Computed values

Q: What does PET-OMAD-S (machine-learned potential) give for a (11$\bar{2}$0) slab of MoRuN$_2$ (P6$_3$/mmc) (film thickness 5.8 Å)?
A: The E$_{surf}$ is 2.03 J m-2.

Q: What does DFT-PBEsol give for Zn$_2$SSe (P3m1)?
A: The V/N is 20.7 Å³/atom.

Q: What does DFT-PBE give for the neutral In vacancy in Sn$_3$In (Pm$\bar{3}$m) (In-rich case, periodic cell with 32 atoms) (remark: doubtful)?
A: The defect formation enthalpy ΔH$_f$ is 0.28 eV.

Task: estimate the PBE+D3(BJ) result for a (11$\bar{2}$0) slab of InB$_3$P$_2$Sb$_2$ (R3m) (film thickness 7.4 Å).
Answer: ionization energy 4.88 eV

Task: estimate the DFT-PBEsol result for a (11$\bar{2}$0) slab of GaAl$_3$P$_3$As (R3m) (film thickness 7.8 Å).
Answer: CBM depth below vacuum 4.35 eV

Q: What does PET-OMat-S (machine-learned potential) give for In$_3$AsSb$_2$ (Cmc2$_1$)?
A: The E$_{form}$ is 0.00 eV atom⁻¹.

In the lab, bulk Ga2O3 (α (corundum), R-3c) shows a smallest direct gap of 5.3 eV.
Task: estimate the DFT (LDA) result for a (0001) slab of α-Ga$_2$O$_3$ (R$\bar{3}$c) (film thickness 13.4 Å).
Answer: theoretical lowest direct bandgap 2.822 eV

Q: What does DFT-PBEsol give for SnGe2N4 (Imma) (remark: doubtful)?
A: The E$_{form}$ is 0.04 eV atom⁻¹.

Task: estimate the DFT (LDA) result for As incorporated on the S sublattice (site 3 of 3) in Mo$_4$S$_3$Se$_5$ (P3m1) (1 out of 9) (remark: doubtful: it includes the strain energy of another functional's geometry).
Answer: energy of substitution 1.83 eV

Task: estimate the DFT-r2SCAN result for a (10$\bar{1}$0) slab of LuS (P6$_3$/mmc) (film thickness 15.7 Å).
Answer: density of states at the Fermi level 0.543 states/eV per atom

Task: estimate the DFT-PBE result for LiMg5 (P-62m).
Answer: DOS within ~0.4 eV of E$_F$ 0.363 states/eV per atom, direction-averaged Drude plasma frequency 6.172 eV, intraband plasma frequency ω$_p$ (E ∥ ab) 5.982 eV, mean ρ$_0$ × λ over crystal directions 12.46 10⁻¹⁶ Ω m², basal-plane ρλ 13.31 10⁻¹⁶ Ω m² and ΔE$_{mix}$ vs. P63/mmc Mg and P63/mmc Li -29.33 meV/atom

Task: estimate the DFT-PBE result for a (010) slab of C54 TiGe$_2$ (Fddd) (film thickness 10.7 Å).
Answer: E$_{surf}$ 1.27 J m-2

Q: What does DFT-PBE give for a (100) slab of rutile-type RuO$_2$ (film thickness 11.2 Å) (remark: doubtful: it includes the strain energy of another functional's geometry)?
A: The E$_{surf}$ is 1.36 J m-2.

Q: What does rVV10 give for F incorporated on the S sublattice (next to 3 Mo) in TiMoS$_2$Se$_2$ (P3m1) (1 out of 8)?
A: The energy of substitution is -0.54 eV.

Task: estimate the DFT-PBE result for a (100) slab of Fe$_2$Ni$_3$ (C2/m) (film thickness 3.6 Å) (remark: doubtful: the k-mesh, or the interpolation on it, may be too coarse).
Answer: DOS within ~0.2 eV of E$_F$ 1.023 states/eV per atom and spin polarization around the Fermi energy -64.94 %

Q: What does DFT-r2SCAN give for Li$_2$ZnGe (F$\bar{4}$3m)?
A: The DOS within ~0.4 eV of E$_F$ is 0.030 states/eV per atom.